Calculated properties

Q: What does DFT-PBEsol give for FeCo4Ga3 (P4/mmm)?
A: The frequency of the lowest Γ-point optical mode (negative values denote imaginary frequencies) is 102.8 cm^-1.

In experiments on unstrained SrMoO4 (I41/a), the refractive index is 1.91 (at 589 nm).
Task: estimate the DFT-r2SCAN result for scheelite-type SrMoO4 (I41/a) (+1.5% biaxial strain in the (001) plane, other dimensions held).
Answer: frequency of the lowest Γ-point optical mode (negative values denote imaginary frequencies) 99.17 cm^-1, average high-frequency dielectric constant 3.390, n_avg (long-wavelength limit, mean over directions) 1.841 and ne − no -0.002

Q: What does DFT-PBEsol give for PtIrGe2 (Pmc2_1)?
A: The frequency of the lowest Γ-point optical mode (negative values denote imaginary frequencies) is 70.17 cm^-1, the λep is 0.227 and the mean free path le of conduction electrons at 300 K is 12.90 nm.

Task: estimate the DFT-r2SCAN result for Sr2Au2ZnSi5 (Amm2) (+0.5% uniaxial strain along [100]).
Answer: frequency of the lowest Γ-point optical mode (negative values denote imaginary frequencies) 70.36 cm^-1

Q: What does DFT-HSE06 give for SnGeSi (C2/m) (-2.4% biaxial strain in the (100) plane, other dimensions held)?
A: The frequency of the lowest Γ-point optical mode (negative values denote imaginary frequencies) is 57.14 cm^-1.

Task: estimate the r2SCAN+D3(BJ) result for bismuthinite (bismuth trisulfide) (Pnma) (+1.5% biaxial strain in the (100) plane).
Answer: frequency of the lowest Γ-point optical mode (negative values denote imaginary frequencies) 16.49 cm^-1

Task: estimate the DFT-HSE06 result for α-silver gallate (+2% uniaxial strain along [11-20]).
Answer: frequency of the lowest Γ-point optical mode (negative values denote imaginary frequencies) 81.87 cm^-1

Task: estimate the DFT-r2SCAN result for TaNi2Si3 (P-4m2).
Answer: frequency of the lowest Γ-point optical mode (negative values denote imaginary frequencies) 146.5 cm^-1

Task: estimate the DFT-PBEsol result for Ba2ScAuO4 (P4/mmm) (on the lattice of Ba2ScAgO4).
Answer: frequency of the lowest Γ-point optical mode (negative values denote imaginary frequencies) 67.37 cm^-1, average high-frequency dielectric constant 4.943, n_avg (long-wavelength limit, mean over directions) 2.223 and ne − no 0.154

Task: estimate the DFT-PBEsol result for TiNb2Cr (P4/mmm).
Answer: frequency of the lowest Γ-point optical mode (negative values denote imaginary frequencies) 91.16 cm^-1

Q: What does SevenNet-0 (machine-learned potential) give for Ti3Cu2NiGaAl2 (Amm2) (remark: doubtful: it relaxed to a cell whose proportions differ from the given one's by over 8%)?
A: The frequency of the lowest Γ-point optical mode (negative values denote imaginary frequencies) is 89.61 cm^-1.

Task: estimate the DFT-r2SCAN result for Al4P2BiSb (P-4m2).
Answer: frequency of the lowest Γ-point optical mode (negative values denote imaginary frequencies) 53.60 cm^-1

Q: What does SevenNet-l3i5 (machine-learned potential) give for RuIrGe2 (Pmc21)?
A: The frequency of the lowest Γ-point optical mode (negative values denote imaginary frequencies) is 74.36 cm^-1.

Q: What does r2SCAN+rVV10 give for 1T-CrTe2 (P-3m1)?
A: The frequency of the lowest Γ-point optical mode (negative values denote imaginary frequencies) is 103.2 cm^-1.

Q: What does DFT-r2SCAN give for Rb2SF4Br2 (I4/mmm) (on the lattice of Rb2SeF4Br2)?
A: The frequency of the lowest Γ-point optical mode (negative values denote imaginary frequencies) is 35.03 cm^-1, the average high-frequency dielectric constant is 3.228 and the n_avg (long-wavelength limit, mean over directions) is 1.797.

Q: What does r2SCAN+D4 give for LiLa2AuO2Te2 (P-4m2)?
A: The frequency of the lowest Γ-point optical mode (negative values denote imaginary frequencies) is 33.26 cm^-1, the average high-frequency dielectric constant is 7.661 and the n_avg (long-wavelength limit, mean over directions) is 2.768.

Task: estimate the MACE-MPA-0 (machine-learned potential) result for TiCu3 (P6_3/mmc).
Answer: frequency of the lowest Γ-point optical mode (negative values denote imaginary frequencies) 61.90 cm^-1

Q: What does PET-OMAD-S (machine-learned potential) give for AgCu (Pmma)?
A: The frequency of the lowest Γ-point optical mode (negative values denote imaginary frequencies) is 74.68 cm^-1.

Task: estimate the HSE06+D3 result for ZrAs2O6F2 (P-3m1) (at 2 GPa) (remark: doubtful: two programs disagree under rVV10).
Answer: frequency of the lowest Γ-point optical mode (negative values denote imaginary frequencies) -30.64 cm^-1

Task: estimate the PET-OMat-S (machine-learned potential) result for MgPd2Cd3 (P6/mmm).
Answer: frequency of the lowest Γ-point optical mode (negative values denote imaginary frequencies) -45.75 cm^-1

Task: estimate the DFT-HSE06 result for chromous sulfide (P6_3/mmc) (remark: not the ground state; doubtful).
Answer: frequency of the lowest Γ-point optical mode (negative values denote imaginary frequencies) -790.8 cm^-1

Task: estimate the DFT-PBEsol result for WMoRu2 (Pmmm).
Answer: frequency of the lowest Γ-point optical mode (negative values denote imaginary frequencies) 97.27 cm^-1, λep 0.925 and mean free path le of conduction electrons at 300 K 4.082 nm

Q: What does PET-OMat-S (machine-learned potential) give for Cd3HgTe4 (R3m) (+0.75% uniaxial strain along [1-100])?
A: The frequency of the lowest Γ-point optical mode (negative values denote imaginary frequencies) is 19.69 cm^-1.

Task: estimate the PET-MAD-S 1.6 (machine-learned potential) result for LaPtP (I4_1md).
Answer: frequency of the lowest Γ-point optical mode (negative values denote imaginary frequencies) 63.96 cm^-1

Task: estimate the DFT-r2SCAN result for mercury(II) selenide (P3_221) (-2.25% uniaxial strain along [1-100], other dimensions held).
Answer: frequency of the lowest Γ-point optical mode (negative values denote imaginary frequencies) 29.60 cm^-1

Task: estimate the AM05 result for β1-Cu3Al (Fm-3m).
Answer: frequency of the lowest Γ-point optical mode (negative values denote imaginary frequencies) 164.5 cm^-1

Q: What does DFT-PBEsol give for K2NiF4-type rubidium tetrafluorozincate?
A: The frequency of the lowest Γ-point optical mode (negative values denote imaginary frequencies) is 75.13 cm^-1, the average high-frequency dielectric constant is 2.336, the n_avg (long-wavelength limit, mean over directions) is 1.528 and the ne − no is -0.012.

Q: What does SevenNet-l3i5 (machine-learned potential) give for HfTiZn4 (Pmmm)?
A: The frequency of the lowest Γ-point optical mode (negative values denote imaginary frequencies) is 82.46 cm^-1.

Task: estimate the PET-MAD-S 1.6 (machine-learned potential) result for Ga2Al2N3As (P3m1).
Answer: frequency of the lowest Γ-point optical mode (negative values denote imaginary frequencies) 80.68 cm^-1

Q: What does DFT-PBEsol give for A15 V3Sn (-1.5% uniaxial strain along [110], other dimensions held)?
A: The frequency of the lowest Γ-point optical mode (negative values denote imaginary frequencies) is 92.53 cm^-1.

Q: What does DFT-HSE06 give for ZrNi2Hg3 (P6/mmm)?
A: The frequency of the lowest Γ-point optical mode (negative values denote imaginary frequencies) is -58.04 cm^-1.

Task: estimate the HISS result for FrRuF6 (R-3).
Answer: frequency of the lowest Γ-point optical mode (negative values denote imaginary frequencies) 16.77 cm^-1